First-principles data

[RPBE//rev-vdW-DF2] Rh(C2H4)2(acac) adsorbed on Rh(111) precovered with 23.5 B per nm², 1.57 nm² cell, acac: acetylacetonate (remark: the same calculation in rev-vdW-DF2 missed its lab check on clean surfaces; an adsorbed state may be short-lived; it may split as it lands; the layer has a lower arrangement that the search missed; the search may have missed a lower arrangement of the layer; it binds differently on the clean surface): change in adsorption energy relative to the clean surface (positive = weaker binding) = -0.31 eV
[r2SCAN+rVV10//rev-vdW-DF2] RuCl₂(CO)₃ adsorbed on Ru(0001) already carrying 9.8 H adatoms per square nanometre, 1.02 nm² cell (remark: the same calculation in rev-vdW-DF2 missed its lab check on clean surfaces; an adsorbed state may be short-lived; it may split as it lands): change in adsorption energy relative to the clean surface (positive = weaker binding) = 1.27 eV
[RPBE//rev-vdW-DF2] MoBr₄ adsorbed on Mo(110) already carrying 23.2 B adatoms per square nanometre, 1.12 nm² cell (remark: the same calculation in rev-vdW-DF2 missed its lab check on clean surfaces; an adsorbed state may be short-lived; it may split as it lands; it binds differently on the clean surface): change in adsorption energy relative to the clean surface (positive = weaker binding) = 4.49 eV
[rev-vdW-DF2] C₆H₆ on Si-terminated C54 TiSi₂(111) with 18.4 preadsorbed Si atoms per nm², 1.36 nm² cell (remark: this method missed its lab check on clean surfaces; the surface itself rearranges; the layer rearranges into a lower form than its reference; an adsorbed state may be short-lived; the layer is metastable; it binds differently on the clean surface): change in adsorption energy relative to the clean surface (positive = weaker binding) = -0.29 eV
[RPBE//rev-vdW-DF2] CH₃/Ir(111) with 1.9 EtCp nm⁻² preadsorbed, 1.61 nm² cell (remark: the same calculation in rev-vdW-DF2 missed its lab check on clean surfaces; the clean surface's cell may differ in width): change in adsorption energy relative to the clean surface (positive = weaker binding) = -0.15 eV
[r2SCAN+rVV10//rev-vdW-DF2] atomic H adsorbed on Al-terminated θ-CuAl2(001) precovered with 2.7 (Cp) per nm², 1.83 nm² cell (remark: the same calculation in rev-vdW-DF2 missed its lab check on clean surfaces; the clean surface's cell may differ in width): change in adsorption energy relative to the clean surface (positive = weaker binding) = -0.07 eV
[RPBE//rev-vdW-DF2] SiHCl₂_ad on the Si-terminated (112) facet of tetragonal MoSi₂ in the presence of 16.9 preadsorbed silicon atoms per nm², 1.24 nm² cell (remark: the same calculation in rev-vdW-DF2 missed its lab check on clean surfaces; the surface itself rearranges; the layer rearranges into a lower form than its reference; an adsorbed state may be short-lived; the layer has a lower arrangement that the search missed): change in adsorption energy relative to the clean surface (positive = weaker binding) = 0.15 eV
[r2SCAN+rVV10//rev-vdW-DF2] SiH3 adsorbed on Ni/Si-terminated NiSi(111) precovered with 1.9 acac per nm², 1.54 nm² cell, acac: acetylacetonate (remark: the same calculation in rev-vdW-DF2 missed its lab check on clean surfaces; the clean surface's cell may differ in width): change in adsorption energy relative to the clean surface (positive = weaker binding) = 0.11 eV
[rev-vdW-DF2] SiHI2 adsorbed on Si-terminated CoSi2(111) precovered with 4.0 (Cp) per nm², 1.49 nm² cell (remark: this method missed its lab check on clean surfaces; the layer rearranges into a higher form than its reference, and a lower one may exist; an adsorbed state may be short-lived; the clean surface's cell may differ in width): change in adsorption energy relative to the clean surface (positive = weaker binding) = 1.56 eV
[r2SCAN+rVV10//rev-vdW-DF2] AlH3(N(CH3)3) adsorbed on Al/Ni-terminated NiAl(110) precovered with 1.2 iPr-amd per nm², 1.64 nm² cell, iPr-amd: N,N'-diisopropylacetamidinate (remark: the same calculation in rev-vdW-DF2 missed its lab check on clean surfaces; the clean surface's cell may differ in width): change in adsorption energy relative to the clean surface (positive = weaker binding) = 0.41 eV
[r2SCAN+rVV10//rev-vdW-DF2] atomic I adsorbed on Si-terminated TaSi2(10-12) precovered with 6.5 I per nm², 1.53 nm² cell (remark: the same calculation in rev-vdW-DF2 missed its lab check on clean surfaces; the surface itself rearranges; the search may have missed a lower arrangement of the layer): change in adsorption energy relative to the clean surface (positive = weaker binding) = 1.57 eV
[RPBE//rev-vdW-DF2] SiH3SiHSiH3 adsorbed on Ru/Si-terminated CsCl-type RuSi(110) precovered with 1.2 dmbd per nm², 1.7 nm² cell, dmbd: 2,3-dimethylbutadiene (remark: the same calculation in rev-vdW-DF2 missed its lab check on clean surfaces; a bond is so stretched that an adsorbate may be little more than its pieces; an adsorbed state may be short-lived; the clean surface's cell may differ in width): change in adsorption energy relative to the clean surface (positive = weaker binding) = 0.57 eV